- a-InGaZnO (In:Ga:Zn = 10:1:1), O atom (bonded to 4 In; 2.64 Å from the defect) at interstitial H (charge -1; as H on metal; nearest metals In at 1.8 Å, In at 1.8 Å, In at 3.2 Å, In at 3.3 Å and In at 3.5 Å): HSE06 on r²SCAN geometries (remark: such values missed their lab check; a learned potential made the glass; usually not the lowest form at this charge; includes a lasting rearrangement of the glass) electric quadrupole coupling constant C_Q of the O-17 nucleus 2.24 MHz